Calculated properties

Crystal, Symmetry, Case, Method, Theoretical bandgap of the PV cell absorber [eV], expt.
cubic K₂Pb₂O₃, #199, "light: 450, lifetime: 1, gap: HSE06, bands: semilocal", "HSE06, with r²SCAN's spin-orbit correction", 1.66, -
tetragonal AgZn₂InSe₄, #121, -, "HSE06, with r²SCAN's spin-orbit correction", 1.44, -
hexagonal ZnTe, #181, -, "HSE06, with r²SCAN's spin-orbit correction", 1.39, "ZnTe (zinc blende, F-43m): band gap 2.25 eV"
GaAlTeSe2, Cc, "light: lamp, lifetime: 1, gap: HSE06, bands: semilocal", "HSE06, with r²SCAN's spin-orbit correction", 1.77, -
KCuS, P63/mmc, -, "HSE06, without spin-orbit coupling", 1.73, -
orthorhombic PbMg₂O₄, #51, "light: lamp, lifetime: 1, gap: HSE06, bands: semilocal", "HSE06, with r²SCAN's spin-orbit correction", 1.75, -
monoclinic Cu₃In₃Ga₂P₂S₆, #8, -, "HSE06, with r²SCAN's spin-orbit correction", 1.60, -
CdGeN2, Pna21, "light: 520, lifetime: 1, gap: HSE06, bands: semilocal", "HSE06, with r²SCAN's spin-orbit correction", 2.30, -
chalcopyrite CdSiAs₂, -, "light: lamp, lifetime: 1, gap: G0W0, bands: semilocal", "G₀W₀@r²SCAN, with r²SCAN's spin-orbit correction", 1.44, band gap 1.51 eV (chalcopyrite)
rhombohedral ZnAlAsTe, #160, "light: sun, lifetime: 1, gap: HSE06, bands: semilocal", "HSE06, with r²SCAN's spin-orbit correction", 1.63, -
tetragonal Mg₅Sn₃Ge₂P₁₀, #82, "light: 450, lifetime: 1, gap: HSE06, bands: semilocal", "HSE06, with r²SCAN's spin-orbit correction", 2.27, -
orthorhombic CdZnS₂, #33, "light: 405, lifetime: 1, gap: HSE06, bands: semilocal", "HSE06, with r²SCAN's spin-orbit correction", 2.64, -